DFT results

Calculations on LiCSO3F3 in P21/c, #14 with r2SCAN+rVV10 yield a monolayer thickness between outermost atomic centers of 8.79 Å, a bulk interlayer spacing of 9.79 Å and a shortest interlayer contact distance d_min of 2.77 Å.
With r2SCAN+rVV10, we obtain for CaCd2Br6 in C2/m, #12 a monolayer thickness between outermost atomic centers of 3.21 Å, a bulk interlayer spacing of 6.30 Å and a shortest interlayer contact distance d_min of 3.82 Å.